DFT results

glassy Ga₂O₃, Ga atom (bonded to 5 O; 3.76 Å from the defect) at interstitial H (charge -1; as H on metal; nearest metals Ga at 1.6 Å, Ga at 2.3 Å, Ga at 3.0 Å, Ga at 3.1 Å and Ga at 3.2 Å) by LAK on r2SCAN geometries (remark: such values missed their lab check; a learned potential made the glass; usually not the lowest form at this charge) => ⁷¹Ga quadrupolar coupling constant C_Q 9.0 MHz
a-GaZnO (Ga:Zn = 1:1), Ga atom (with a share of the trapped electrons; neighbours O at 1.89, 1.90 and 1.97 Å; nearest metal Zn at 2.56 Å; 1.52 Å from the defect) at an O vacancy (charge 0; the missing O was bonded to 1 Ga and 2 Zn; nearest metals Ga at 1.5 Å, Zn at 1.8 Å, Zn at 2.1 Å, Ga at 2.8 Å and Ga at 3.3 Å) by LAK on r2SCAN geometries (remark: such values missed their lab check; a learned potential made the glass) => ⁷¹Ga quadrupolar coupling constant C_Q 38.2 MHz, electric-field-gradient (EFG) asymmetry η 0.42
In-Ga-Zn oxide (amorphous, 2:3:1 metal atomic ratio), Ga atom (bonded to 4 O; 1.93 Å from the defect) at an O vacancy (charge +2; the missing O was bonded to 1 In and 2 Ga; nearest metals Ga at 1.9 Å, In at 2.0 Å, Ga at 2.2 Å, In at 2.9 Å and Ga at 3.6 Å) by DFT-r2SCAN (remark: such values missed their lab check; a learned potential made the glass; includes a lasting rearrangement of the glass) => ⁷¹Ga quadrupolar coupling constant C_Q -13.1 MHz, electric-field-gradient (EFG) asymmetry η 0.61
In-Ga-Zn oxide (amorphous, 1:4:1 metal atomic ratio), Ga atom (bonded to 5 O; to 4 O without the defect; 2.47 Å from the defect) at interstitial H (charge -1; as a hydroxyl; nearest metals Ga at 2.5 Å, Zn at 2.5 Å, Ga at 2.5 Å, Ga at 2.5 Å and Ga at 2.7 Å) by DFT-r2SCAN (remark: such values missed their lab check; a learned potential made the glass; metals trap two of the electrons, and in HSE06 such forms are almost never as stable as charge +1; includes a lasting rearrangement of the glass) => ⁷¹Ga quadrupolar coupling constant C_Q -5.7 MHz, electric-field-gradient (EFG) asymmetry η 0.67
a-GaZnO (Ga:Zn = 5:1), Ga atom (bonded to 4 O; 3.36 Å from the defect) at interstitial H (charge +1; as a hydroxyl; nearest metals Ga at 2.4 Å, Ga at 2.5 Å, Ga at 2.9 Å, Ga at 3.1 Å and Zn at 3.3 Å) by DFT-r2SCAN (remark: such values missed their lab check; a learned potential made the glass; the sign means little, as η is near 1) => ⁷¹Ga quadrupolar coupling constant C_Q 18.6 MHz, electric-field-gradient (EFG) asymmetry η 0.97
a-InGaO (In:Ga = 1:5), Ga atom (bonded to 5 O; 2.50 Å from the defect) at interstitial H (charge -1; as a hydroxyl; nearest metals Ga at 2.5 Å, Ga at 2.5 Å, Ga at 2.6 Å, Ga at 2.6 Å and Ga at 3.0 Å) by LAK on r2SCAN geometries (remark: such values missed their lab check; a learned potential made the glass; metals trap two of the electrons, and in HSE06 such forms are almost never as stable as charge +1) => ⁷¹Ga quadrupolar coupling constant C_Q 19.2 MHz
a-GaZnO (Ga:Zn = 2:1), Ga atom (bonded to 4 O; 2.85 Å from the defect) at interstitial H (charge -1; as a hydroxyl; nearest metals Ga at 2.4 Å, Ga at 2.4 Å, Ga at 2.6 Å, Ga at 2.9 Å and Ga at 3.0 Å) by HSE06 on r2SCAN geometries (remark: such values missed their lab check; a learned potential made the glass; metals trap two of the electrons; includes a lasting rearrangement of the glass) => ⁷¹Ga quadrupolar coupling constant C_Q 18.6 MHz
amorphous In-Ga-Zn oxide (In:Ga:Zn = 3:2:1), Ga atom (bonded to 4 O; 3.31 Å from the defect) at an O vacancy holding one H (charge -1; as H on metal; the missing O was bonded to 2 In, 1 Ga and 1 Zn; nearest metals Ga at 1.9 Å, Zn at 2.1 Å, In at 2.2 Å, In at 2.4 Å and In at 3.6 Å) by LAK on r2SCAN geometries (remark: such values missed their lab check; a learned potential made the glass; it may ionize in a larger cell; metals trap two of the electrons, and in HSE06 such forms are almost never as stable as charge +1) => ⁷¹Ga quadrupolar coupling constant C_Q 16.1 MHz
a-InGaO (In:Ga = 1:2), Ga atom (bonded to 4 O; 3.93 Å from the defect) at interstitial H (charge -1; as a hydroxyl; nearest metals Ga at 2.4 Å, Ga at 2.6 Å, In at 2.6 Å, Ga at 2.7 Å and In at 3.0 Å) by LAK on r2SCAN geometries (remark: such values missed their lab check; a learned potential made the glass; metals trap two of the electrons, and in HSE06 such forms are almost never as stable as charge +1) => ⁷¹Ga quadrupolar coupling constant C_Q 19.1 MHz
In-Ga-Zn oxide (amorphous, 1:3:6 metal atomic ratio), Ga atom (with a share of the trapped electrons; neighbours O at 1.88, 1.94, 1.98 and 2.15 Å; nearest metal In at 2.59 Å; 2.0 Å from the defect) at an O vacancy holding one H (charge -1; as H on metal; the missing O was bonded to 1 In, 1 Ga and 2 Zn; nearest metals Zn at 1.9 Å, Zn at 2.0 Å, Ga at 2.0 Å, In at 2.2 Å and Zn at 2.8 Å) by HSE06 on r2SCAN geometries (remark: such values missed their lab check; a learned potential made the glass; it may ionize in a larger cell; metals trap two of the electrons, and in HSE06 such forms are almost never as stable as charge +1) => ⁷¹Ga quadrupolar coupling constant C_Q -11.5 MHz, electric-field-gradient (EFG) asymmetry η 0.52